NaSnN (sodium tin nitride) [#186] by r²SCAN+rVV10 shifted to the HSE06 gap -> calculated optical absorption onset relative to Eg 0.50 eV, optical absorption edge at 10 μm⁻¹ (direct transitions only) 2.83 eV, direct absorption coefficient at 589 nm 0.00 per μm, theoretical maximum power conversion efficiency of a 0.5 μm thick solar cell from direct absorption 11.8 %